First-principles data

Q: What does r²SCAN+rVV10 give for α-CdP₂(100) with an orthorhombic Pd₃B(001) overlayer?
A: The shortest film–substrate distance is 2.32 Å and the interface dipole Δ is 0.86 eV.

Q: What does r²SCAN with HSE06 band edges give for In₂AsP(001) contacted by α-FeSi₂ (remark: this method failed a lab check: a barrier's change between two contacts on one III–V crystal; this method failed a lab check: a barrier's change between two nitrides or other such compounds on Si or Ge)?
A: The φ_Bn is -0.10 eV and the φ_Bp is 0.85 eV.

Task: estimate the r²SCAN+rVV10 result for P63/mmc V2AlC(0001) on I4/mcm Mo2B(101).
Answer: interfacial work of separation 5.43 J/m², shortest film–substrate distance 2.22 Å and work function of the film minus that of the substrate 0.95 eV

Task: estimate the r²SCAN+rVV10 result for GaTe monolayer in contact with HfSiS.
Answer: work of separation without relaxation 0.290 J/m², out-of-plane spacing between the 2D layer and the electrode 3.303 Å, contact work function 4.721 eV and VL shift on addition of the two-dimensional layer -0.103 eV